As vacancy with added NH near the interface of Al2O3 on As-terminated In0.5Ga0.5As(001), 1.1 Å into the In0.5Ga0.5As from interface 1, the upper As-terminated (001) face of In0.5Ga0.5As against Al2O3; HSE06 (remark: one site in one model; this method missed its lab check); a_iso (115In, atom with the most spin, q = 0) 3775.9 MHz